Ga2O3 in the amorphous phase, Ga atom (with a share of the trapped electrons; neighbours O at 1.81, 1.91 and 1.96 Å; nearest metal Ga at 2.48 Å; 1.55 Å from the defect) at an O vacancy (charge 0; the missing O was bonded to 4 Ga; nearest metals Ga at 1.5 Å, Ga at 1.8 Å, Ga at 2.3 Å, Ga at 2.3 Å and Ga at 3.4 Å) by HSE06 ΔSCF on r²SCAN geometries (remark: not checked against measurements; a learned potential made the glass) => core-level Ga 2p binding-energy shift (relative to its element's mean in the defect-free film) -0.89 eV
polar orthorhombic (Pca21) ZrO2 with Te on 6.25% of the cation sites, stress-free, one quasi-random Zr30Te2O64 cell by DFT-HSE06 => mean static permittivity (at fixed strain) 25.2, static permittivity along the long axis a (at fixed strain) 22.4, static permittivity along b (at fixed strain) 27.4, static permittivity along the polar axis c (at fixed strain) 25.9
gas-phase dissociative ionization e⁻ + InH(OiPr) → In(OiPr) + H⁺ + 2 e⁻ by B2GP-PLYP-D3(BJ)//ωB97X-D3(BJ) (remark: not checked against measurements) => thermochemical threshold energy at 0 K 14.31 eV
GaAl7N8 (space group Cm), Ta on Al's site, an ordered alloy, on the 4b site with 4 N neighbours at a mean 1.89 Å by DFT-HSE06 (remark: spin-orbit coupling matters here, and is left out; less sure for a partly filled d or f shell; a charge may not be stable; the host's gap may be too narrow) => transition level above valence band (0/-1) 5.19 eV, transition level below conduction band (0/-1) 0.04 eV
polar o-phase HfO2 with Zr replacing 75% of the cations plane by plane, in adjacent cation planes normal to its a axis, crossing pathway (O through the cation planes, via Pbcm), uniform ferroelectric switching in a Zr24Hf8O64 supercell at zero stress by r²SCAN+rVV10 (remark: this method missed its lab check; real films switch at far lower fields) => intrinsic coercive field from the path's steepest slope (forward) 14.6 MV/cm, intrinsic coercive field from the path's steepest slope (backward) 14.6 MV/cm
ScRe2O6 (space group P2_1/c), structure optimized with r2SCAN, axes chosen so that a > c > b by r²SCAN + Boltzmann transport with a constant relaxation time (remark: this method missed its lab check on Hall coefficients for a constant mean free path; so anisotropic that a polycrystal's value can lie far from the mean) => ordinary weak-field Hall coefficient at 295 K (negative if electron-like) (averaged over directions) -6.28 ×10⁻¹⁰ m³/C
Y4PtGa12 (space group Im-3m), relaxed using the r2SCAN functional by DFT-PBEsol => ballistic conductance per area (across the (001) plane) 0.280 ×10¹⁵ S/m², ballistic conductance per area (across the (110) plane) 0.277 ×10¹⁵ S/m², ballistic conductance per area (across the (111) plane) 0.281 ×10¹⁵ S/m²
gas-phase dissociation Sb(iPr)Cl2 → SbCl2 + iPr by B2GP-PLYP-D3(BJ)//ωB97X-D3(BJ) (remark: not checked against measurements) => bond dissociation energy at 0 K 2.28 eV
gaseous PMe2(NHtBu), name: (tert-butylamino)dimethylphosphine by ωB97M-V without VV10//ωB97X-D3(BJ) => dipole moment 1.34 D
*CH2NH → *CH2N + *H over Rh(111) by RPBE//rev-vdW-DF2 (remark: not checked against measurements) => reaction energy (each species adsorbed separately) -0.14 eV
the gas-phase dissociative ionization e⁻ + TiMe → Ti + CH3⁺ + 2 e⁻ by ωB97M-V//ωB97X-D3(BJ) (remark: not checked against measurements; a ground state's spin is unsure) => thermochemical threshold energy at 0 K 11.84 eV
gaseous CH2FCHF, name: 1,2-difluoroethyl radical by binary-encounter-Bethe (BEB) theory on Hartree-Fock orbitals with an ωB97M-V threshold (remark: not checked against measurements) => electron energy at the peak of the ionization cross section 102 eV
O vacancy with 2 added F near the a-SiO2/a-InGaZnO4 interface (model 2), in the amorphous SiO2, 5.7 Å away from interface 1 by HISS (remark: one site in one model; not checked against measurements) => binding energy (positive if bound) relative to 2 free F atoms (charge 0 before and after) 10.80 eV, binding energy (positive if bound) relative to 2 free F atoms (Fermi level at the VBM of amorphous InGaZnO4) 6.59 eV, binding energy (positive if bound) relative to 2 free F atoms (Fermi level at mid-gap of amorphous InGaZnO4) 10.14 eV, binding energy (positive if bound) relative to 2 free F atoms (Fermi level at the CBM of amorphous InGaZnO4) 10.80 eV
ZrBr4 (space group P2/c) by RPBE//rev-vdW-DF2 (remark: not checked against measurements; has imaginary modes) => formation energy (from solid Zr and Br₂ gas) -1.4 eV per atom
amorphous InZnO_x (In/Zn = 2/1), In atom (bonded to 5 O and 1 H; to 5 O without the defect; 2.09 Å from the defect) at interstitial H (charge -1; as H on metal; nearest metals In at 1.9 Å, In at 2.1 Å, In at 3.6 Å, In at 3.7 Å and In at 3.8 Å) by HSE06 on r²SCAN geometries (remark: such values missed their lab check, which had only other elements; a learned potential made the glass; usually not the lowest form at this charge) => quadrupole coupling C_Q of ¹¹⁵In -147 MHz
gaseous CF3CH2OCF2CHF2, name: 1,1,2,2-tetrafluoroethyl 2,2,2-trifluoroethyl ether by binary-encounter-Bethe (BEB) theory on Hartree-Fock orbitals with an ωB97M-V threshold (remark: not checked against measurements) => total electron-impact ionization cross section at 200 eV 12.9 Å², total electron-impact ionization cross section at 500 eV 8.64 Å², total electron-impact ionization cross section at 1000 eV 5.53 Å²